formula  symmetry  system  theory  volume [Å³/atom]
Bi<sub>3</sub>SbPO<sub>4</sub>Cl  Cm  biaxially strained by +2.4% in the (001) plane  GGA-PBE  19.8
InGaNSb  R3m  -  optB88-vdW  22.9